We ran r2SCAN molecular dynamics on the recoil ejection of O from the surface of α-cristobalite SiO2(101) with 4.9 Si-CH3 per nm² (outward normal impulse on the oxygen atom, bound to the surface via 2 silicon neighbors and recessed 2.45 Å from the highest atom, recoil energy 11.92 eV, one trajectory in a 1.63 nm² cell at 0 K) and found that its rise of the O (at 78.77 fs) is 3.52 Å, its rise of the O (at 102.56 fs) is 4.01 Å, its rise of the O (at 127.67 fs) is 4.53 Å and its rise of the O (at 151.67 fs) is 5.00 Å.
When the recoil ejection of O from the surface of initially bare TiN(100), then modified (N replaced by O: 8.4 per nm²) (outward normal impulse on the oxygen atom, bound to the surface via 5 titanium neighbors and recessed 0.18 Å from the highest atom, recoil energy 9.712 eV, one trajectory in a 0.71 nm² cell at 0 K) is calculated with r2SCAN molecular dynamics, the rise of the O (at 49.93 fs) is 3.56 Å and the rise of the O (at 60.57 fs) is 4.01 Å.
We ran r2SCAN molecular dynamics on the recoil ejection of O from the surface of fluorinated α-Al2O3(0001), with 15.3 bridging F per nm² (outward normal impulse on the oxygen atom, bound to the surface via 4 aluminum neighbors and recessed 2.07 Å from the highest atom, recoil energy 23.24 eV, one trajectory in a 1.37 nm² cell at 0 K) and found that its rise of the O (at 3.28 fs) is 0.54 Å, its rise of the O (at 6.98 fs) is 1.07 Å, its rise of the O (at 11.73 fs) is 1.56 Å, its rise of the O (at 19.69 fs) is 2.06 Å, its rise of the O (at 29.88 fs) is 2.54 Å and its rise of the O (at 43.42 fs) is 3.04 Å.
We ran r2SCAN molecular dynamics on the recoil ejection of O from the surface of bare amorphous HfO2 (outermost O atom with 2 O-Hf bonds to the surface, 10.46 eV recoil along the outward surface normal, 1.19 nm² cell, 0 K, single trajectory) (remark: a learned potential made the glass) and found that its rise of the O (at 4.93 fs) is 0.54 Å, its rise of the O (at 10.66 fs) is 1.07 Å, its rise of the O (at 16.67 fs) is 1.50 Å, its rise of the O (at 25.9 fs) is 2.02 Å, its rise of the O (at 36.91 fs) is 2.53 Å and its rise of the O (at 49.61 fs) is 3.03 Å.